Calculated properties

[r²SCAN on HSE06 geometries] 4H-SiC (space group P63mc), P on Si's site next to vanadium (V, which isn't a vacancy) on Si's site, 4H polytype, charge +1, spin 1/2, on the quasi-cubic site of Si and the quasi-cubic site of Si, about C1 symmetry, nucleus: V with 4 C at 1.95 to 2.00 Å, part of the defect and with the most spin (remark: not checked against measurements): ⁵¹V nuclear quadrupole coupling constant (NQCC) = -5.53 MHz